{"formula": "V4SiO10", "sg": "P4_2/m, tetragonal", "xc": "r2SCAN+U", "enthalpy of formation [eV per atom]": -2.53}
{"formula": "RuWO6", "sg": "P-1", "xc": "r2SCAN+rVV10", "enthalpy of formation [eV per atom]": -1.48}
{"formula": "rocksalt magnesium monosulfide", "xc": "r2SCAN+rVV10", "enthalpy of formation [eV per atom]": -1.70, "experiment": "formation enthalpy = -347 kJ/mol (298 K)"}
{"formula": "AlIn7Fe6O21", "sg": "P6_3/m, hexagonal", "xc": "r2SCAN+U", "enthalpy of formation [eV per atom]": -1.93}
{"formula": "CrB-type zirconium monosilicide", "xc": "r2SCAN meta-GGA", "enthalpy of formation [eV per atom]": -0.98, "experiment": "ZrSi (phase not stated): formation enthalpy = -160 kJ/mol"}
{"formula": "Nb2La3Ge2", "sg": "P4/nmm, tetragonal", "xc": "r2SCAN meta-GGA", "enthalpy of formation [eV per atom]": -0.56}
{"formula": "In4BeZn2Te9", "sg": "C2, monoclinic", "xc": "r2SCAN+rVV10", "enthalpy of formation [eV per atom]": -0.45}
{"formula": "PtFeZr2", "sg": "Pmma, orthorhombic", "xc": "r2SCAN meta-GGA", "enthalpy of formation [eV per atom]": -0.56}
{"formula": "HfIn2GeTe6", "sg": "P-62m, hexagonal", "xc": "r2SCAN+rVV10", "enthalpy of formation [eV per atom]": -0.24}
{"formula": "Sc2Te2Se", "sg": "Immm, orthorhombic", "xc": "r2SCAN+rVV10", "enthalpy of formation [eV per atom]": -1.57}
{"formula": "MoMg3N4", "sg": "P2/c, monoclinic", "xc": "r2SCAN meta-GGA", "enthalpy of formation [eV per atom]": -0.90}
{"formula": "Zn2AuSbO6", "sg": "C2/m", "xc": "r2SCAN+rVV10", "enthalpy of formation [eV per atom]": -1.18}
{"formula": "Zr2As2Te", "sg": "P2_1/m, monoclinic", "xc": "r2SCAN+rVV10", "enthalpy of formation [eV per atom]": -1.12}
{"formula": "alpha-trimagnesium dibismuthide", "xc": "r2SCAN+rVV10", "enthalpy of formation [eV per atom]": -0.31, "experiment": "formation enthalpy = -30.3 kcal/mol (298 K)"}
{"formula": "Be2ZnNa2O4", "sg": "Cm, monoclinic", "xc": "r2SCAN meta-GGA", "enthalpy of formation [eV per atom]": -2.04}
{"formula": "molybdenum hemicarbide", "sg": "Pnnm, orthorhombic", "xc": "r2SCAN meta-GGA", "enthalpy of formation [eV per atom]": -0.13, "experiment": "Mo2C (β, hexagonal, P63/mmc): formation enthalpy = -46 kJ/mol (298 K)"}